With LDA, we obtain for tetragonal GaTaO4 (I41md) a hole mass (harmonic mean over directions) of 1.894 m_e.
With GGA-PBEsol, we obtain for In3Ga2Al2N7 (I-4m2) a hole mass (harmonic mean over directions) of 0.339 m_e, a shear modulus (Hill average) of 78.32 GPa, a Young's modulus (Hill average) of 203.1 GPa, an elastic constant C11 of 300.4 GPa and an elastic constant C12 of 62.70 GPa.
Calculations on tetragonal AlGaTe5 (I-4) with GGA-PBEsol yield a hole mass (harmonic mean over directions) of 0.381 m_e, a shear modulus (Hill average) of 19.66 GPa, a Young's modulus (Hill average) of 45.67 GPa, a highest zone-centre vibration of the computed cell of 314.6 cm⁻¹, an energy of mixing from Ga2Te5 and Al2Te5 in the I4/m structure of 0.958 meV/atom and a Poisson's ratio (Hill average) of 0.161.
With r²SCAN+D4, we obtain for orthorhombic Zn2AsN3 (Cmc21) a hole mass (harmonic mean over directions) of 0.927 m_e and a highest zone-centre vibration of the computed cell of 822.0 cm⁻¹.
Calculations on orthorhombic CsMgAgS2 (Cmme) with AM05 (remark: doubtful) yield a hole mass (harmonic mean over directions) of 0.637 m_e.
Calculations on AgBSiO4 (I-4) with r²SCAN (remark: doubtful) yield a hole mass (harmonic mean over directions) of 3.599 m_e.
Calculations on Zn3Al2S5Se (R3) with LDA yield a hole mass (harmonic mean over directions) of 1.192 m_e.
Calculations on LiBiCl6 (P312) with r²SCAN (remark: doubtful) yield a hole mass (harmonic mean over directions) of 2.276 m_e.
With r²SCAN, we obtain for monoclinic Ge3CO8 (C2) (remark: doubtful) a hole mass (harmonic mean over directions) of 5.165 m_e.
Calculations on monoclinic AlGaNb2O8 (Cm) with GGA-PBEsol (remark: doubtful) yield a hole mass (harmonic mean over directions) of 2.657 m_e.
Calculations on orthorhombic Ga2AlP2Sb (Imm2) with GGA-PBEsol (remark: doubtful) yield a hole mass (harmonic mean over directions) of 0.182 m_e.
Calculations on In2GaAl2As5 (Imm2) with r²SCAN yield a hole mass (harmonic mean over directions) of 0.158 m_e.
Calculations on monoclinic LaYMo2N6 (Pm) with r²SCAN (remark: doubtful) yield a hole mass (harmonic mean over directions) of 1.000 m_e.
Calculations on Cs2InCl5 (I4mm) with r²SCAN (remark: doubtful) yield a hole mass (harmonic mean over directions) of 2.880 m_e.
With mBEEF, we obtain for rhombohedral ScSb3Se6 (R3m) a hole mass (harmonic mean over directions) of 0.644 m_e.
Calculations on orthorhombic BaCaHgF6 (Imm2) with GGA-PBEsol (remark: doubtful) yield a hole mass (harmonic mean over directions) of 6.814 m_e.
With GGA-PBEsol, we obtain for InAsO4 (I-4) (remark: doubtful) a hole mass (harmonic mean over directions) of 4.325 m_e.
With BEEF-vdW, we obtain for triclinic Li2ReBr4Cl2 (P-1) (remark: not the ground state; doubtful) a hole mass (harmonic mean over directions) of 2.110 m_e.
Calculations on trigonal BeMn2O8 (P-3m1) with rVV10 (remark: doubtful) yield a hole mass (harmonic mean over directions) of 1.971 m_e.
With GGA-PBEsol, we obtain for rhombohedral Ca4MgSe5 (R-3m) a hole mass (harmonic mean over directions) of 0.418 m_e, a shear modulus (Hill average) of 34.65 GPa, a Young's modulus (Hill average) of 85.70 GPa, an elastic constant C11 of 96.96 GPa and an elastic constant C12 of 30.50 GPa.
Calculations on rhombohedral LaCl2I (R-3m) with rVV10 yield a hole mass (harmonic mean over directions) of 1.379 m_e, a shear modulus (Hill average) of 7.00 GPa, a Young's modulus (Hill average) of 19.48 GPa, an elastic constant C11 of 60.26 GPa and an elastic constant C12 of 52.90 GPa.
With GGA-PBEsol, we obtain for monoclinic Tl2PbICl3 (Cm) a hole mass (harmonic mean over directions) of 1.043 m_e and a highest zone-centre vibration of the computed cell of 188.8 cm⁻¹.
Calculations on monoclinic K2CaCd2Te4 (C2/m) with SOGGA11 yield a hole mass (harmonic mean over directions) of 0.886 m_e.
With GGA-PBEsol, we obtain for trigonal HgZn5Se2Te4 (P3m1) (remark: doubtful: the gap is so narrow that the bands may be inverted) a hole mass (harmonic mean over directions) of 0.131 m_e.